We ran r2SCAN on an Y5AuSe4(100) slab (space group #87) (9.0-Å-thick slab) and found that its calculated E_gap is 0.0 eV. When the point defect S_{Se} in Sn3SeTe2 (space group #164) (site fraction 1/4) is calculated with r2SCAN+rVV10 (remark: doubtful: it includes the strain energy of another functional's geometry), the substitutional energy is -0.1 eV. We ran r2SCAN on a CaAu2AgAl2(11-20) slab (space group #164) (11.1-Å-thick slab) and found that its average DOS within approximately ±0.2 eV of the Fermi level is 0.411 states/eV per atom. When an atomically thin sheet of Li2RuBr6 (space group #162) (2 monolayers) is calculated with r2SCAN+D3(BJ) (remark: doubtful: the run may have ended in a false, metastable or unconverged electronic or spin state), the work function Φ is 6.5 eV. We ran r2SCAN+rVV10 on the point defect As_{Se} (site 2 of 3) in Pb3SnSSe3 (space group #25) (site fraction 1/12) (remark: doubtful: the cells may differ in a second way, such as a distortion that only some of them made, so their differences needn't come from the stated change) and found that its substitutional energy is 1.2 eV. We ran LDA on a neutral V-on-Al antisite (14-fold site) in V2Al3 (space group C2/m) (30-atom cell, V-rich) (remark: doubtful: it includes the strain energy of another functional's geometry) and found that its formation energy is 0.4 eV. When a MoCr(111) slab (space group #227) (13.8-Å-thick slab) is calculated with LDA (remark: doubtful: it includes the strain energy of another functional's geometry), the surface energy is 3.4 J/m2. We ran PBEsol+DMFT on the point defect H_{i}^{×} in PdPbF6 (space group #166) (32 atoms per supercell) and found that its largest paramagnetic-state d-shell local moment at long times is 0.886 μB and its largest instantaneous d-shell moment m_inst is 1.171 μB. When rock-salt neptunium monotelluride is calculated with LDA, the average DOS within approximately ±0.2 eV of the Fermi level is 4.513 states/eV per atom, the average electron speed at the Fermi level is 0.768 10⁵ m/s, the spin polarization near EF is 89.10 % and the maximum local spin moment is 3.812 μB. We ran HISS+SOC on a MgCdZnTe3(010) slab (space group #8) (4.5-Å-thick slab) and found that its ionisation energy is 6.2 eV. When Ta substituting for Ga (site 2 of 2) in γ-GaSe (space group R3m) (1 in 14) is calculated with r2SCAN+D3(BJ), the total magnetic moment per cell is 2 μB and the maximum local spin moment is 1.090 μB. We ran HSE06 on the (100) surface of Ti2RuB2 (space group P4/mbm) (11.6 Å film) and found that its calculated E_gap is 0.0 eV. We ran HSE06 on a (11-20)-oriented film of MgSc2Au4In (t_film ≈ 12 Å, surface ∥ parent {110}_cubic, outermost In → Al) and found that its work function Φ is 4.0 eV. We ran HSE06 on Pd4Au2Cu5 (space group #12) (remark: doubtful: it includes the strain energy of another functional's geometry) and found that its formation enthalpy is -0.2 eV per atom. When La3Zn2Sn2 (space group #71) is calculated with MACE-MPA-0 (machine-learned potential), the lowest q = 0 optical phonon frequency ν_opt (minus sign if imaginary) is 38.51 cm⁻¹. When Cd2Ge2PSb3 (space group #5) is calculated with PBEsol, the G_Hill is 23.31 GPa, the Young's modulus E in the Hill approximation is 60.87 GPa, the maximum zone-centre phonon frequency ω_max of the modelled cell is 332.3 cm⁻¹, the Hill-averaged Poisson ratio is 0.306, the polycrystalline longitudinal sound velocity is 3.868 km s⁻¹ and the transverse acoustic velocity vT in polycrystalline form is 2.046 km s⁻¹.